DFT results

At the PBEsol level, Zn3PtSc3Si2 in P-62m, hexagonal shows a wavenumber of the lowest-lying optical phonon at the Brillouin zone centre (negative if imaginary) of 110.1 cm-1. At the PET-OMat-S (machine-learned potential) level, La_Pu in Al2Pu in Fd-3m, cubic (1 out of 16) shows a substitution energy of -0.1 eV. At the PBEsol level, P_Te in Ti2Te3 in R-3, rhombohedral (1 out of 18) shows a substitution energy of 0.0 eV. According to PBEsol, neutral Pd_Al in Al3CuNiPdZr3 in P-6, hexagonal (27-atom cell, μi = μi(pure element)) has a formation energy of 0.3 eV. At the PBEsol level, Al8Mo2W in C2/m, monoclinic shows a volume of 15 A^3/atom. At the LAK level, divanadium nitride (V2N) in P4_2/mnm, tetragonal shows a computed bandgap energy of 0.0 eV. At the PBEsol level, a BiCoLa3(100) slab in I4/mcm, tetragonal (film 11.2 angstroms in thickness) shows an average DOS within approximately ±0.2 eV of the Fermi level of 0.917 states/eV per atom. According to r²SCAN+D3(BJ), Al_Ga in perovskite GaYO3 (1 out of 8) (remark: doubtful: it includes the strain energy of another functional's geometry) has a substitution energy of -3.1 eV. At the mBEEF level, N_C in InNb4C2Se in P-6m2, hexagonal (12.5% N doping) shows an average DOS within approximately ±0.4 eV of the Fermi level of 0.435 states/eV per atom. At the PBEsol level, Sn4RhLa2 in Amm2, orthorhombic shows a cell length a of 4.547 Å, a b lattice parameter of 4.593 Å, a cell parameter along the c axis of 17.42 Å, a ρ of 7.811 g/cm3, a mean nearest-neighbour (NN) spacing of 2.852 Å and a shortest interatomic contact of 2.557 Å. At the PBEsol level, In2Pt2Sr in P2_1/m, monoclinic shows a volume of 23 A^3/atom. Measurements on GaN (F-43m) find a refractive index of 2.312 (cubic, extrapolated to infinite wavelength). At the HLE17 level, zinc-blende gallium(III) nitride shows an onset energy of strong light absorption (abs. coeff. 10/μm) of 3.859 eV, an optical reflectivity at a wavelength of 589 nm of 17.05 %, a refractive index at a wavelength of 589 nm of 2.406, an Im(ñ) at 589 nm of 0.002, a refractive index at a wavelength of 193 nm of 2.728 and an Im(ñ) at 193 nm of 0.901. According to r2SCAN, the (110) surface of TaNbCo in Fmmm (8.5 Å film) has a WF of 4.2 eV. At the BEEF-vdW level, Lu_Ra in PtSrRa2O6 in Fm-3m, cubic (1 out of 8) shows an average DOS within approximately ±0.4 eV of the Fermi level of 0.671 states/eV per atom. At the HISS level, a Pd2CaSb(110) slab in Pnma, orthorhombic (film 7.8 angstroms in thickness) (remark: doubtful: it includes the strain energy of another functional's geometry) shows a specific surface energy of 1.0 J/m2. According to BEEF-vdW, Si_Sb in NiPdSb in F-43m, cubic (1 out of 8) has an average DOS within approximately ±0.4 eV of the Fermi level of 0.720 states/eV per atom. According to r2SCAN, Fe6Cr2V in Immm, orthorhombic (remark: doubtful) has an average DOS within approximately ±0.4 eV of the Fermi level of 0.764 states/eV per atom, a spin polarisation of the electronic states near the Fermi level of -35.38 % and a maximum local spin moment of 2.710 μB. At the r2SCAN level, the (110) surface of Cs2RbFeF6 in Fm-3m (6.5 Å film) shows a conduction band minimum below the vacuum level of 2.8 eV. According to N12, an Au2RbCs(110) slab in Amm2, orthorhombic (film 12.1 angstroms in thickness) (remark: doubtful: it includes the strain energy of another functional's geometry) has a specific surface energy of 0.1 J/m2. At the LDA level, a two-dimensional structure of Sb2STe2 in R-3m, rhombohedral (thickness of 2 layers) shows an ionization potential (IP) of 5.0 eV. At the PBEsol level, a GaZnAsS(11-20) slab in R3m, rhombohedral (film 17.6 angstroms in thickness) shows a conduction band minimum below the vacuum level of 3.9 eV. According to r²SCAN+rVV10, neutral Ti_Te (next to 2 Ni and 2 Ti) in Ni2TiTe3 in P2_1/m, monoclinic (24-atom cell, μi = μi(pure element)) has a formation energy of 2.8 eV. At the LDA level, In3SeF7 in P3m1, trigonal shows an electron band mass of 0.55 m_0. At the r²SCAN+SOC level, Sc_Zr (site 1 of 3) in Zr5P2Se4 in C2/m, monoclinic (1 out of 15) shows an average DOS within approximately ±0.4 eV of the Fermi level of 0.383 states/eV per atom.